Computed values

At the SevenNet-0+D3(BJ) (machine-learned potential) level, NaNbS₃ (R3̄) shows a lowest optical phonon at the zone centre (negative if imaginary) of 66.26 cm⁻¹.
At the PET-OMAD-S (machine-learned potential) level, ZrV₃C₄ (Pm3̄m) (on the lattice of TaV3C4) shows a lowest optical phonon at the zone centre (negative if imaginary) of 177.2 cm⁻¹.
According to HISS, molybdenum phosphide (Cmcm) has a lowest optical phonon at the zone centre (negative if imaginary) of -83.73 cm⁻¹.
At the PBEsol level, SrCo₂Ga₂ (I4/mmm) shows a lowest optical phonon at the zone centre (negative if imaginary) of 96.62 cm⁻¹.